Simulation summary

formula & space group & case & functional & remark & result \\
\hline
Pb3Sn2S2Se3 (11-20) & R3m, No. 160 & 8.4 Å film & HSE & doubtful: the cells may differ in a second way, such as a distortion that only some of them made, so their differences needn't come from the stated change & calculated E_g^dir 1.597 eV \\
CuGaGe3 & P3121, No. 152 & - & HSE & doubtful: it includes the strain energy of another functional's geometry & ΔH_mix relative to CuGe4 (P3121) and CuGa4 (P3121) -6.089 meV atom⁻¹ \\
FePd6Zn5 & C2/m & - & BEEF-vdW & - & electronic density of states near the Fermi level (within about 0.4 eV) 0.398 states/eV per atom; spin polarization near the Fermi level -40.77 %; maximum site-projected spin moment 3.041 μB \\
Ti2Fe3Ge2 & R3m, No. 160 & - & PBEsol+DMFT & - & largest long-lived d-shell local moment in the paramagnetic state 0.731 μB; highest instantaneous on-site magnetic moment of the d electrons 1.829 μB \\
K8CoCuP4 & P2/m, No. 10 & - & GGA-PBEsol & - & net magnetization 0.10 μB/atom \\
Zr2Ti3Ge4 (010) & P21/c, No. 14 & 6.9 Å film & r²SCAN & - & WF 3.28 eV \\
VSn2 & - & (0001) film, about 7 Å thick & LDA & - & electronic density of states near the Fermi level (within about 0.2 eV) 1.252 states/eV per atom; spin polarization near the Fermi level 33.61 %; maximum site-projected spin moment 1.791 μB \\
BaZn2 & Imma & - & r²SCAN & doubtful: it includes the strain energy of another functional's geometry & enthalpy of formation -0.19 eV atom⁻¹ \\
NbVMo2Pt8 & Fmmm & - & r²SCAN & - & mean V–neighbor distance (12 nearest neighbors) 2.769 Å \\
Cu2ZnI4 & P-42m, No. 111 & neutral native Cu interstitial, 28-atom cell, from the pure elements & HSE & doubtful: it includes the strain energy of another functional's geometry & E_form 2.21 eV \\
VO2 & Imma, No. 74 & - & OFR2 & - & total magnetization of the cell 8 μB; maximum site-projected spin moment 1.062 μB \\
AuAg2Sn & I-4m2, No. 119 & - & MACE-MPA-0 (machine-learned potential) & - & volume per atom 19.5 A^3/atom \\
Mg6IrZn & I4/mmm, No. 139 & - & LDA & - & enthalpy of formation -0.14 eV atom⁻¹ \\
Pt5Ag6 & - & film, in (100) orientation,, about 9 Å thick ({211} on the underlying cubic axes) & r²SCAN & - & electronic density of states near the Fermi level (within about 0.2 eV) 0.700 states/eV per atom \\
HfZr2PtTe8 & P3m1, No. 156 & Sb on the Te site (site 3 of 8), 1 in 32 & vdW-DF-C09 & - & electronic density of states near the Fermi level (within about 0.4 eV) 0.289 states/eV per atom \\
Ca2Ag5Zn5 & Pmmm, No. 47 & neutral Ca vacancy (next to 10 Ag and 8 Zn), 24-atom cell, from the pure elements & r²SCAN & - & E_form 2.59 eV \\